1. cubic NiSi₂ (space group Fm3̄m, no. 225), random substitution of silicon by nickel, 5.8 per 100 lattice sites, or 9% of the Si sites, atoms at rest, averaged over directions: LDA + Kubo-Greenwood on PBEsol geometries (remark: not checked against measurements; over 15% unsure, as the sampled cells differ) residual resistivity ρ_0 52.9 μΩ·cm, ratio of residual resistivity ρ_0 to defect content 9.1 μΩ cm per % of sites
2. cubic TaC (space group Fm3̄m, no. 225), random substitution of tantalum by aluminum, 12.0 per 100 lattice sites, or 24% of the Ta sites, atoms at rest, averaged over directions: r2SCAN + Kubo-Greenwood on PBEsol geometries (remark: not checked against measurements) residual resistivity ρ_0 48.4 μΩ·cm, ratio of residual resistivity ρ_0 to defect content 4.0 μΩ cm per % of sites